Computed values

* monoclinic WOBr2I2 (C2/m, monoclinic): HISS DOS within ~0.4 eV of EF 0.054 states/eV per atom